interstitial N near the interface of Si4O5N2 on Si(001), 1.5 Å into the Si from interface 2, bonded to 3 Si at charge +1, bonded to 2 Si at charge -1; DFT-HSE06 (remark: one site in one model; its rebonding leaves an atom further out short of a bond); spin-only total magnetic moment of the supercell, charge state 0 1 Bohr magnetons; length of the shortest bond formed by the N atom, with Si, charge state 0 1.740 angstrom; intrinsic atomic orbital charge, N atom, q = 0 -1.04 e; Hirshfeld spin on the main spin-bearing atom, Si, q = 0 0.49 Bohr magnetons